Relaxed structures from a DFT study of these cases:
- C on O's site with added H near the interface of amorphous SiO2 on amorphous InGaZnO4 (model 2)
- C on O's site near the interface of amorphous SiO2 on amorphous InGaZnO4 (model 2)

They can include metastable forms and reference structures, such as a clean host or a free molecule. Learned potentials proposed many of the starting structures, and made any amorphous part.

A periodic cell (CGa20In20O149Si35Zn20, charge -2), relaxed in r2SCAN:
245
Lattice="11 0 0 0 11 0 0 0 26.7144" pbc="T T T"
In 0.025 9.036 0.05
In 8.424 5.874 0.128
O 3.5 9.057 0.144
Zn 9.029 1.139 0.234
O 7.018 1.484 0.167
O 7.236 4.011 0.526
Zn 10.71 3.521 0.61
O 6.718 7.017 0.734
O 6.84 9.609 0.937
O 9.78 10.529 0.988
Ga 2.572 10.527 1.117
O 9.729 7.755 1.209
Zn 2.668 7.565 1.254
Zn 6.091 0.384 1.44
O 3.967 6.23 1.647
Zn 2.345 2.528 1.749
O 4.251 0.039 1.818
O 9.528 2.397 1.767
O 1.439 9.178 1.806
O 1.019 4.046 1.998
O 9.085 5.314 2.09
O 1.625 0.833 2.161
Zn 10.703 6.545 2.35
In 8.524 9.194 2.254
Zn 10.564 0.716 2.454
In 7.881 3.427 2.563
In 5.724 6.652 2.569
O 3.612 3.331 2.863
O 1.496 6.821 2.906
O 6.569 1.861 3.178
In 2.852 5.22 3.156
O 7.49 7.624 3.428
Ga 4.526 10.23 3.481
O 8.916 10.799 3.528
O 6.74 5.034 3.607
Ga 1.617 8.573 3.642
O 3.526 8.714 3.67
O 6.343 10.183 3.73
In 0.041 3.603 3.789
Ga 8.488 5.954 3.849
Zn 4.802 2.35 3.98
O 0.127 1.621 4.224
Zn 1.882 0.81 4.314
Ga 7.341 0.649 4.442
O 9.112 4.053 4.388
O 4.447 6.236 4.375
O 10.079 6.743 4.368
O 3.836 0.607 4.506
O 0.886 9.996 4.618
O 1.575 4.605 5.021
Zn 6.916 8.666 5.086
Zn 10.05 0.075 5.155
Ga 5.727 5.13 5.317
Ga 3.733 7.688 5.429
O 4.571 3.6 5.533
O 1.816 7.776 5.507
O 8.619 1.376 5.621
O 5.036 9.001 5.92
In 0.275 6.312 6.049
O 6.707 6.74 6.037
Ga 2.772 3.568 6.092
O 8.316 9.588 6.094
O 6.169 0.96 6.181
O 2.275 1.781 6.249
O 7.024 4.225 6.403
In 4.314 0.031 6.514
In 9.038 3.258 6.452
Ga 1.062 9.469 6.473
O 10.954 10.973 6.927
O 9.554 5.315 7.025
O 4.097 6.611 6.963
O 2.679 9.853 7.246
Zn 7.851 0.375 7.283
Zn 6.143 2.685 7.262
Ga 7.766 5.833 7.288
Ga 0.832 1.499 7.437
O 10.853 8.307 7.447
O 10.863 3.061 7.55
Zn 5.638 7.75 7.451
Ga 9.025 8.827 7.594
O 2.893 4.027 7.858
O 1.259 6.114 7.954
O 8.01 2.22 8.131
Ga 3.077 5.865 8.266
O 8.164 7.406 8.36
O 4.404 0.607 8.574
Zn 0.044 4.648 8.718
O 8.298 10.101 8.793
Zn 3.303 2.419 8.862
O 5.42 3.033 9.016
O 7.145 5.247 8.99
O 5.379 8.753 8.993
O 1.638 1.314 9.087
Ga 0.63 7.637 9.191
In 3.505 9.697 9.166
O 2.525 7.765 9.618
O 4.19 5.772 9.759
O 10.471 6.301 9.76
Ga 8.529 2.539 9.855
Ga 5.647 4.635 9.894
Ga 8.644 5.985 9.884
O 9.934 1.381 10.124
Zn 9.705 10.481 10.096
In 6.943 8.889 10.309
O 0.157 9.18 10.275
In 5.263 1.34 10.42
Ga 0.646 1.919 10.5
O 9.133 4.175 10.461
O 3.644 2.618 10.83
O 0.968 3.74 10.773
O 3.327 10.545 11.045
Ga 3.665 7.084 11.11
O 7.906 7.112 11.146
O 7.285 1.978 11.151
O 5.935 10.57 11.338
Ga 2.653 3.888 11.623
O 8.561 9.729 11.599
O 5.977 4.718 11.714
In 1.452 10.004 11.745
O 5.298 7.851 11.815
Zn 10.433 4.576 11.924
O 0.851 1.04 12.094
O 3.083 5.628 12.187
In 9.606 8.042 12.351
O 2.724 8.244 12.394
In 7.453 0.287 12.58
Zn 7.006 3.361 12.61
C 10.77 6.306 12.659
In 6.69 6.4 12.749
In 4.341 9.667 12.732
Zn 1.449 6.993 13.164
O 2.555 3.416 13.412
O 0.245 9.254 13.374
O 6.192 1.911 13.584
O 10.257 3.294 13.678
O 8.022 4.674 13.675
In 0.965 2.051 13.887
O 8.039 7.633 13.881
O 2.432 10.593 13.867
O 8.857 0.565 13.988
In 3.484 5.084 14.208
O 5.622 10.52 14.15
O 5.285 6.278 14.416
Si 1.136 9.945 14.545
Si 9.151 3.997 14.648
Si 5.596 1.017 14.791
O 0.146 0.119 15.148
O 2.223 6.493 15.114
O 4.129 1.533 15.25
Si 9.509 10.902 15.265
Si 8.122 8.076 15.427
O 9.078 9.365 15.501
O 8.314 2.969 15.595
O 4.024 8.293 15.636
O 1.639 2.522 15.741
Si 5.292 7.288 15.714
O 9.901 4.943 15.776
O 1.435 8.929 15.77
O 6.569 8.231 15.893
Si 2.526 7.785 16.046
O 6.533 1.111 16.127
Si 3.162 2.453 16.132
O 3.917 4.004 16.146
O 8.707 7.066 16.529
O 9.107 0.669 16.631
Si 7.935 1.772 16.594
O 5.091 6.263 16.962
Si 9.424 5.754 17.094
Si 4.679 4.775 17.413
O 2.55 7.529 17.636
O 3.186 1.999 17.675
O 5.968 3.958 17.862
O 8.393 4.917 18.015
O 7.874 2.308 18.122
O 10.587 6.227 18.129
O 0.763 0.808 18.386
Si 7.413 3.776 18.575
O 3.669 4.837 18.653
Si 2.026 1.805 18.769
Si 2.585 7.939 19.191
O 9.875 9.799 19.236
O 1.39 3.212 19.25
Si 10.866 0.076 19.535
O 3.009 9.476 19.453
Si 10.864 6.58 19.693
O 1.138 7.564 19.791
O 2.892 1.113 19.957
O 3.655 7.061 20.008
Si 3.807 5.468 20.144
O 7.345 3.856 20.182
O 9.944 1.168 20.324
O 9.689 7.454 20.416
O 0.124 5.176 20.485
Si 2.569 10.634 20.51
Si 1.254 4.016 20.649
Si 9.294 9.019 20.584
O 0.971 10.528 20.603
O 5.255 5.268 20.762
O 7.702 9.084 20.947
O 2.651 4.762 21.018
Si 6.479 4.46 21.41
O 7.772 0.579 21.835
Si 9.397 0.626 21.762
O 0.982 2.893 21.779
O 9.83 10.016 21.805
O 3.211 10.524 21.957
Si 7.248 10.057 22.202
O 5.843 3.252 22.265
O 7.333 5.478 22.294
O 5.66 9.9 22.313
O 10.032 1.548 22.918
Si 4.402 10.622 23.024
Si 0.457 2.29 23.181
O 4.888 1.107 23.412
O 9.643 5.074 23.4
O 8.766 7.471 23.352
Si 8.264 5.932 23.541
Si 5.31 2.64 23.643
O 7.879 9.821 23.681
O 1.377 1.237 24.016
O 3.953 3.373 24.192
O 0.453 3.509 24.216
O 0.983 6.019 24.272
O 3.843 9.903 24.34
Si 8.871 8.73 24.378
Si 10.792 4.937 24.507
O 6.479 2.848 24.754
O 3.275 7.342 24.815
O 10.334 9.182 24.81
O 7.588 5.697 24.954
Si 2.093 6.386 25.397
Si 4.008 8.687 25.385
O 5.603 8.441 25.463
Si 1.214 1.275 25.654
Si 3.474 3.526 25.733
O 8.151 8.305 25.784
O 2.767 4.964 25.919
O 10.245 4.942 26.047
O 10.787 1.836 26.173
O 2.385 2.369 26.236
O 1.556 10.821 26.257
Si 6.395 2.929 26.384
O 1.325 7.17 26.576
Si 6.747 8.392 26.579
O 4.78 3.182 26.662

A periodic cell (Ga20In20O150Si35Zn20), relaxed in r2SCAN:
245
Lattice="11 0 0 0 11 0 0 0 26.7144" pbc="T T T"
In 0.079 9.246 0.024
Zn 8.876 1.222 0.142
O 6.851 1.381 0.132
O 3.558 8.931 0.102
O 7.213 3.871 0.449
Zn 10.779 3.444 0.609
O 6.628 6.88 0.657
O 6.663 9.508 0.686
O 9.552 10.505 0.753
Ga 2.767 10.3 1.116
Zn 2.87 7.468 1.236
Zn 5.82 0.212 1.268
O 3.949 0.634 1.396
O 4.011 6.03 1.617
Zn 0.092 6.283 1.619
Zn 2.832 2.212 1.665
O 9.496 2.342 1.654
O 9.051 5.456 1.844
O 1.143 9.668 1.818
O 0.873 4.437 1.945
In 8.319 9.351 2.104
Zn 10.575 0.568 2.204
O 9.884 7.891 2.152
In 8.035 3.631 2.553
In 5.732 6.566 2.555
O 1.185 1.553 2.734
O 1.583 7.018 2.756
O 3.448 9.178 2.822
O 3.433 3.27 3.101
In 2.796 5.25 3.143
O 6.431 10.478 3.146
O 6.712 2.134 3.221
Ga 8.894 6.68 3.274
O 7.347 7.802 3.322
O 9.158 10.829 3.389
O 6.748 5.051 3.528
Ga 1.65 8.74 3.487
In 0.319 3.315 3.704
Ga 4.748 10.036 3.802
Zn 4.954 2.424 3.924
Ga 7.593 0.732 3.979
O 9.382 3.791 4.143
Zn 2.077 0.809 4.311
O 4.434 6.214 4.412
O 4.06 0.614 4.466
O 1.014 10.131 4.621
O 1.7 4.659 5.005
O 9.464 6.533 5.023
Ga 5.94 5.098 5.227
Zn 7.022 8.393 5.247
O 2.037 7.86 5.292
O 5.085 8.973 5.279
Zn 9.923 10.673 5.274
O 0.007 2.098 5.467
O 8.414 1.034 5.571
O 4.821 3.602 5.554
Ga 3.866 7.583 5.563
Ga 3.01 3.651 5.948
In 0.412 6.247 6.04
O 8.541 9.312 5.961
In 9.147 2.98 6.075
O 6.652 6.667 6.14
O 2.53 1.81 6.199
O 7.358 4.228 6.294
Ga 1.277 9.389 6.427
Ga 8.41 5.824 6.479
In 4.187 0.446 6.669
O 6.073 1.058 6.862
Ga 0.812 1.442 6.966
O 10.096 4.773 6.972
O 0.059 10.781 7.013
O 0.065 8.12 7.079
O 2.904 9.863 7.19
Zn 7.796 0.301 7.348
O 3.976 6.928 7.251
Zn 6.438 2.859 7.484
Ga 9.318 8.637 7.503
O 3.147 4.132 7.715
O 8.38 2.224 7.975
O 8.642 6.965 7.978
Zn 5.766 7.178 8.028
Ga 3.021 5.851 8.351
O 0.897 2.446 8.513
O 1.178 6.019 8.541
O 8.504 9.94 8.604
O 3.927 0.931 8.844
Zn 10.975 4.391 8.767
Zn 2.912 2.593 8.854
O 6.476 5.611 8.972
O 5.512 8.9 8.968
In 3.572 9.82 9.223
O 6.253 2.953 9.549
Ga 8.156 6.083 9.546
Ga 8.281 2.78 9.745
O 9.158 4.526 9.769
Ga 0.859 7.367 9.795
Zn 10.115 10.324 9.751
O 4.011 5.89 9.885
O 1.009 10.854 9.922
O 2.567 8.099 9.95
O 10.4 8.341 10.015
Ga 5.357 4.576 10.116
O 9.653 1.368 10.238
In 7.103 9.363 10.227
Ga 0.464 1.765 10.25
O 3.726 3.256 10.571
In 5.008 1.472 10.712
O 0.695 3.806 10.692
O 7.846 7.304 10.911
O 6.662 0.285 11.026
Ga 3.683 7.215 11.241
O 3.87 10.728 11.323
O 8.857 9.916 11.463
Ga 2.332 4.066 11.594
O 0.699 6.459 11.56
O 8.249 2.895 11.676
Zn 9.951 4.198 11.725
In 1.805 10.499 11.817
O 1.258 1.56 11.883
O 5.851 4.85 11.855
O 10.305 6.159 11.943
O 5.296 7.956 11.924
In 8.448 0.845 12.06
In 9.582 8.119 12.087
O 2.976 5.816 12.283
In 6.737 6.525 12.648
O 2.724 8.609 12.573
Zn 6.861 3.548 12.886
In 4.529 9.56 13.024
Zn 1.528 7.173 13.248
O 5.701 2.116 13.323
O 2.434 3.492 13.337
O 8.114 5.019 13.525
O 10.356 3.677 13.633
O 0.092 8.583 13.599
O 8.144 7.721 13.689
In 0.775 2.091 13.809
O 1.402 10.911 13.849
O 9.537 0.796 13.854
In 3.511 5.001 14.164
O 5.524 10.668 14.314
O 5.347 6.045 14.367
Si 9.15 4.282 14.536
Si 5.369 1.235 14.644
Si 0.706 9.693 14.644
O 2.197 6.475 15.045
O 3.835 1.524 15.133
O 8.195 3.116 15.146
O 8.19 9.816 15.123
Si 8.083 8.226 15.227
Si 9.288 10.982 15.238
O 4.147 8.152 15.456
O 1.764 9.016 15.629
O 1.367 2.47 15.705
Si 5.314 7.041 15.65
O 10.654 10.288 15.697
O 9.727 5.112 15.811
O 6.647 7.85 15.849
O 6.312 1.611 15.937
Si 2.64 7.75 15.966
Si 2.894 2.398 16.091
O 3.672 3.937 16.144
Si 7.788 2.121 16.348
O 9.086 7.537 16.302
O 8.84 0.922 16.45
O 4.886 6.146 16.913
Si 9.25 6.084 17.017
Si 4.433 4.688 17.411
O 2.978 1.923 17.624
O 2.61 7.547 17.559
O 7.898 5.477 17.725
O 7.989 2.825 17.783
O 5.744 3.92 17.877
O 10.332 6.23 18.2
O 0.605 0.787 18.444
Si 7.268 4.122 18.385
O 3.449 4.821 18.658
Si 1.884 1.767 18.788
Si 2.527 7.933 19.123
O 1.29 3.192 19.264
O 9.753 9.782 19.336
O 2.929 9.47 19.412
Si 10.761 0.046 19.617
O 1.054 7.551 19.647
Si 10.772 6.581 19.718
O 2.786 1.087 19.96
O 7.328 4.054 19.996
O 3.545 7.049 20.002
Si 3.679 5.457 20.14
O 9.859 1.13 20.443
O 0.063 5.179 20.494
O 9.668 7.447 20.542
Si 2.494 10.595 20.502
O 0.898 10.475 20.639
Si 1.172 4.001 20.657
O 5.147 5.242 20.697
Si 9.239 8.996 20.7
O 2.564 4.742 21.058
O 7.655 9.047 21.082
Si 6.451 4.524 21.281
O 0.9 2.868 21.779
Si 9.365 0.589 21.896
O 9.792 9.978 21.93
O 3.17 10.439 21.936
O 7.746 0.537 22.041
O 7.332 5.588 22.088
O 5.916 3.317 22.221
Si 7.217 10.008 22.343
O 5.628 9.893 22.42
O 10.033 1.508 23.037
Si 4.341 10.658 23.003
Si 0.456 2.278 23.204
O 4.751 1.191 23.257
O 9.534 4.929 23.373
Si 8.204 5.88 23.407
O 8.844 7.378 23.372
Si 5.269 2.686 23.553
O 7.831 9.68 23.821
O 1.429 1.25 24.019
O 3.938 3.458 24.141
O 0.484 3.527 24.216
O 0.789 6.084 24.308
Si 8.889 8.603 24.426
O 3.851 9.977 24.386
Si 10.694 4.893 24.477
O 6.393 2.758 24.723
O 7.368 5.615 24.731
O 3.047 7.429 24.746
O 10.349 9.078 24.85
O 5.544 8.211 25.293
Si 3.985 8.646 25.273
Si 1.942 6.424 25.382
Si 1.263 1.295 25.652
Si 3.43 3.604 25.673
O 8.19 8.062 25.834
O 2.689 5.034 25.853
O 10.146 4.887 26.019
O 10.815 1.795 26.162
O 2.369 2.44 26.234
Si 6.286 2.835 26.348
O 1.631 10.863 26.306
Si 6.67 8.211 26.446
O 4.712 3.267 26.64
In 8.188 5.626 26.597
O 1.241 7.164 26.684
